With HSE06, we obtain for a neutral vanadium self-interstitial in RbMnVBr6 [P312, No. 149] (27-atom cell) (remark: doubtful: the run may have ended in a false, metastable or unconverged electronic or spin state) an average DOS within approximately ±0.4 eV of the Fermi level of 0.151 states/eV per atom.
Calculations on CaIrAlGa5 [P4mm, No. 99] with LDA yield an average DOS within approximately ±0.4 eV of the Fermi level of 0.347 states/eV per atom.
Calculations on a neutral iridium-on-aluminum antisite defect (Ir_{Al}) (next to 3 Ir) in IrAg2CuAl4 [P3m1, No. 156] (32-atom cell) with LDA yield an average DOS within approximately ±0.4 eV of the Fermi level of 0.297 states/eV per atom.
Calculations on NbNi [P4/nmm, No. 129] with TM yield an average DOS within approximately ±0.4 eV of the Fermi level of 0.709 states/eV per atom.
Calculations on TiCrN2 [P-3m1] with HSE06 (remark: not the ground state) yield an average DOS within approximately ±0.4 eV of the Fermi level of 0.184 states/eV per atom, a spin polarisation of the electronic states near the Fermi level of -19.87 % and a maximum site-projected spin moment of 2.662 μB.
With PBEsol, we obtain for a neutral titanium-on-tungsten antisite defect (Ti_{W}) in Nb2WTiC4 [R3m, No. 160] (32-atom cell) an average DOS within approximately ±0.4 eV of the Fermi level of 0.328 states/eV per atom.
Calculations on Sr2CaAu [Pnma, No. 62] with optB86b-vdW yield an average DOS within approximately ±0.4 eV of the Fermi level of 0.935 states/eV per atom.
Calculations on a neutral Sb vacancy in Zr6GeSb2 [P31m] (27-atom cell) with HISS yield an average DOS within approximately ±0.4 eV of the Fermi level of 0.434 states/eV per atom.